{"formula": "a Ga vacancy with added 2 H near the interface of Al2O3 on GaN(0001)", "case": "0.8 Å into the GaN from interface 1, the Ga face, (0001), of GaN against Al2O3", "xc": "r²SCAN", "remark": "one site in one model; includes a wider rearrangement of the stack; not checked against measurements", "binding energy (positive if bound) relative to 2 separate atoms of interstitial H 5.1 Å into the GaN (Fermi level at the CBM of GaN) [eV]": 6.97}